Calculated properties

[HSE06] CrFeSb4 (P2/m) (remark: doubtful: it includes the strain energy of another functional's geometry): formation energy = 0.03 eV/atom
[HSE06] Ga5Al3Sb8 (Cmm2): calculated widest gap near the Fermi level = 1.020 eV, calculated gap between filled and empty levels = 1.020 eV
[HSE06] SrMg2Rh2 (P4/mbm), (100) surface, 7.8 Å film: density of states within about 0.2 eV of the Fermi level = 0.407 states/eV per atom
[HISS] Co3Ni(0001) surface (P63/mmc, hexagonal), 7.9 Å thick layer (remark: doubtful: the cells may be in different spin or electronic states, so their differences needn't come from the stated change): density of states within about 0.2 eV of the Fermi level = 0.233 states/eV per atom, spin polarisation near the Fermi level = -5.57 %, largest spin moment on one atom = 2.155 μB